We ran DFT-PBEsol on 2H delafossite AgAlO₂ (-1.5% isotropic strain within the (11-20) plane) and found that its lowest optical phonon at the zone centre (negative if imaginary) is 40.31 cm⁻¹, its mean electronic relative permittivity is 6.013 and its long-wavelength refractive index (mean over directions) is 2.452.